Computed values

compound & symmetry & theory & remark & result \\
\hline
TiAu5 & P-62m, no. 189 & OFR2 & doubtful: the average over energy may be far from the value at the Fermi level itself, and can even change the other way & density of states within about 0.2 eV of the Fermi level 0.644 states/eV per atom \\
CH2N4 & P1, no. 1 & vdW-DF3-opt1 & - & volume 9.9 Å³/atom \\